Calculated properties

cesium potassium silver antimonide (Cs3K2AgSb2) in R-3m, ε_biax = -1.5% in the (0001) plane by HSE06 → strain perpendicular to the (0001) plane 0.439 %
ordered In0.5Al0.5Sb in P3m1, ε_biax = -0.75% in the (0001) plane by r2SCAN → strain perpendicular to the (0001) plane 0.351 %
Ga6N2P3As in P3m1, +1% biaxial strain in the (0001) plane by r2SCAN → strain perpendicular to the (0001) plane -0.411 %
GaIn3S3Se3 in R3, ε_biax = -1% in the (0001) plane by r2SCAN → strain perpendicular to the (0001) plane 0.836 %
GeSnS3Te in P3m1, -1.5% biaxial strain in the (0001) plane by r²SCAN+D3(BJ) → strain perpendicular to the (0001) plane 1.179 %
ordered Ga0.5Al0.5As in P3m1, ε_biax = +0.5% in the (0001) plane by r2SCAN → strain perpendicular to the (0001) plane -0.190 %
ordered Sn0.25Si0.75 in R3m, ε_biax = -1.6% in the (0001) plane by r2SCAN → strain perpendicular to the (0001) plane 0.678 %
hafnium lead carbide MAX phase, ε_biax = -0.75% in the (0001) plane by r2SCAN → strain perpendicular to the (0001) plane 0.462 %
GaInPSb in P3m1, ε_biax = -1% in the (0001) plane by r2SCAN → strain perpendicular to the (0001) plane 0.452 %
Ca3Sb2S4Te2 in R-3m, ε_biax = -1.5% in the (0001) plane by r²SCAN+D3(BJ) → strain perpendicular to the (0001) plane 1.256 %
HfZr2S2Se4 in P3m1, +0.75% biaxial strain in the (0001) plane by r²SCAN+D3(BJ) → strain perpendicular to the (0001) plane -0.346 %
LaPtSbO6 in P312, +1.6% biaxial strain in the (0001) plane by r2SCAN → strain perpendicular to the (0001) plane -2.024 %